Calculations on the gas-phase reaction [Li(NEtMe)]2 → 2 Li(NEtMe) with CCSD(T)//PBE0-D3(BJ) (remark: not checked against measurements) yield an enthalpy of dissociation at 298 K of 226.3 kJ mol⁻¹.
With CCSD(T)//PBE0-D3(BJ), we obtain for the gas-phase reaction [CdF2]2 → 2 CdF2 (remark: not checked against measurements) an enthalpy of dissociation at 298 K of 138.0 kJ mol⁻¹.
Calculations on the gas-phase reaction [Sc(nPr)3]2 → 2 Sc(nPr)3 with PBE0-D3(BJ) (remark: not checked against measurements) yield an enthalpy of dissociation at 298 K of 188.7 kJ mol⁻¹ and a ΔrS(298 K, 1 bar) of 162 J/(mol K).
Calculations on the gas-phase reaction [ZnH(NMe2)]2 → 2 ZnH(NMe2) with r2SCAN-D4//PBE0-D3(BJ) (remark: not checked against measurements) yield an enthalpy of dissociation at 298 K of 136.1 kJ mol⁻¹.
With CCSD(T)//PBE0-D3(BJ), we obtain for the gas-phase reaction [GaMe2(OH)]2 → 2 GaMe2(OH) (remark: not checked against measurements) an enthalpy of dissociation at 298 K of 180.6 kJ mol⁻¹.
Calculations on the gas-phase reaction [In(iBu)3]2 → 2 In(iBu)3 with ωB97M(2)//PBE0-D3(BJ) (remark: the dimer is a loose pair) yield an enthalpy of dissociation at 298 K of 49.7 kJ mol⁻¹.
With r2SCAN-D4//PBE0-D3(BJ), we obtain for the gas-phase reaction [Ga(NH2)3]2 → 2 Ga(NH2)3 (remark: not checked against measurements) an enthalpy of dissociation at 298 K of 163.3 kJ mol⁻¹.
With ωB97M-V//PBE0-D3(BJ), we obtain for the gas-phase reaction [Sn(OH)2]2 → 2 Sn(OH)2 (remark: not checked against measurements) an enthalpy of dissociation at 298 K of 157.1 kJ mol⁻¹, a ΔG (298 K, 1 bar) of 105 kJ mol⁻¹, a ΔG (500 K, 1 bar) of 69 kJ mol⁻¹ and a ΔG (700 K, 1 bar) of 33 kJ mol⁻¹.